DFT results

When Al6La2Pd in P-3m1 is calculated with PET-OMAD-S (machine-learned potential), the cell volume per atom is 19.8 Å³ per atom.
We ran DFT (PBEsol) on Ag2CSc2 in R-3m (remark: without LO-TO splitting) and found that its highest phonon wavenumber at q = 0 (without LO–TO splitting) is 514 1/cm.
We ran r2SCAN meta-GGA on Ba5SSe4 in Immm and found that its cell volume per atom is 36.0 Å³ per atom.
We ran r2SCAN meta-GGA on Zr6MnBi2 in P-62m (remark: doubtful) and found that its cell volume per atom is 22.7 Å³ per atom.
When an I(Se) center in Bi3SbSeTe5 in R3m (substitution level 1/4) is calculated with PBEsol+D3(BJ), the calculated widest DOS gap near the Fermi level E_F is 0.333 eV and the calculated HOMO-LUMO energy gap ΔE_HL is 0.000 eV.
When an AlO4Sr2(100) slab in I4/mmm (9.4 Å slab) is calculated with SevenNet-l3i5 (machine-learned potential), the surface energy is 0.94 J/m2.
When a neutral V(Hf) center in Ga2HfZn in P4/mmm (32 atoms per supercell, pure elements as reference) is calculated with PET-OMAD-S (machine-learned potential), the formation energy is 1.78 eV.
We ran HSE06 hybrid DFT on a neutral V(Ti) center (site 3 of 3) in NaSe8Ti5 in C2/m (28 atoms per supercell, pure elements as reference) (remark: doubtful: it includes the strain energy of another functional's geometry) and found that its formation energy is 2.28 eV.
When the (11-20) surface of Hf6CN2 in P-31m (5.6 Å film) is calculated with DFT (PBEsol), the surface energy is 2.67 J/m2.
We ran PET-MAD-S 1.6 (machine-learned potential) on a neutral Ti vacancy in Ti2NbSn in Fm-3m (32-atom cell, from the pure elements) and found that its formation energy is 1.81 eV.
When the (10-10) surface of HfPdNiAl in P-3m1 (10.8 Å film) is calculated with r2SCAN+rVV10, the surface energy is 2.69 J/m2.
We ran PET-OMat-S (machine-learned potential) on BePbSe3Sn in P21/m and found that its cell volume per atom is 28.2 Å³ per atom.
When Y3Au3Ag3In2Ga in Imm2 is calculated with r2SCAN meta-GGA, the density of states N(E) averaged over approximately E_F ± 0.4 eV is 0.346 states/eV per atom, the highest Gamma-point phonon wavenumber of the calculated cell is 177.3 1/cm and the mixing enthalpy with respect to F-43m YAuAgIn and F-43m YAuAgGa is 1.232 meV atom⁻¹.
We ran MACE-MPA-0+D3(BJ) (machine-learned potential) on HfS2Te2Zr in P2/m and found that its lowest ω_opt(Γ) (< 0 if imaginary) is 51.53 1/cm.
When a LaPd2Sb2Zr(10-10) slab in P-3m1 (7.9 Å slab) is calculated with rev-vdW-DF2, the E_vac − E_F is 4.49 eV.
We ran DFT-LDA on a sheet of WSSe in Pnma (1 layer) (remark: doubtful: it includes the strain energy of another functional's geometry) and found that its ΔE_f is -0.77 eV atom⁻¹.
We ran r2SCAN+D3(BJ) on a sheet of C2F6O6S2Zn in R-3 (thickness 1 layer) and found that its CBM effective mass is 1.02 m_0.
When a neutral Co-on-Ti antisite in Ti6Co7Al16 in Fm-3m (29-atom cell, from the pure elements) is calculated with PET-OMat-S (machine-learned potential), the formation energy is 0.52 eV.
When an AlGa2LaPt(100) slab in Imm2 (17.0 Å slab) is calculated with HSE06 hybrid DFT, the density of states N(E) averaged over approximately E_F ± 0.2 eV is 0.478 states/eV per atom.
When a (001) film of AuBiTe (about 10 Å thick (on the ordered crystal's own axes), with As for the outermost Bi) is calculated with HISS (remark: doubtful: this k-mesh is coarse for a metal), the E_vac − E_F is 4.88 eV.
We ran MVS on an AsBiRh2(010) slab in P21/c (9.8 Å slab) and found that its E_vac − E_F is 4.65 eV.
When a Si(Al) center in AlFeLa2O6 in C2/m (substitution level 1/4) is calculated with PBEsol+DMFT (remark: not the ground state), the largest persistent d-electron local moment in the paramagnet is 4.726 μB and the largest unscreened (instantaneous) d-shell local moment is 4.752 μB.
When a Cd2S4SeZn3(100) slab in I-4m2 (7.9 Å slab) is calculated with DFT (PBEsol), the CBM depth below vacuum is 4.03 eV.
We ran BEEF-vdW on P substituting for Se in Rb2ZnGeSe4 in I-42m (1 in 16) (remark: doubtful) and found that its calculated widest DOS gap near the Fermi level E_F is 1.191 eV.